Task: estimate the PBEsol+DMFT at 600 K, paramagnetic result for CaCu6O8 (space group Fm-3m).
Answer: DMFT mass enhancement 2.75, Sommerfeld constant per formula unit calculated within DMFT 54.2 mJ/(mol K²), largest equal-time local moment ⟨m_z²⟩^(1/2) from dynamical mean-field theory (DMFT) 0.87 Bohr magnetons, largest screened local moment along one axis from paramagnetic DMFT 0.36 Bohr magnetons and calculated paramagnetic-phase band gap from dynamical mean-field theory 0.0 eV

Q: What does r2SCAN+rVV10 give for TiWO5 (space group P21/c)?
A: The net magnetization is 0.00 Bohr magnetons per atom.